Computed values

bismuth aluminum oxide (Bi5Al2O12) in C2/m was studied in r²SCAN (remark: the magnetic order is undecided), where its largest atomic magnetic moment equals 0.10 μB, its magnetic polarization J equals 0.05 T, its absolute value of the spin polarization at E_F equals 72 % and its E(lowest non-FM order) − E(FM) equals 2 meV per magnetic atom.
Within r²SCAN, CaLaGa3OS6 in P2_1 is found to have a volumetric mass density of 3.76 g/cm^3, an energy above the lowest-energy combination of other phases of -1 meV per atom and an atomisation energy per atom of 4.58 eV atom⁻¹.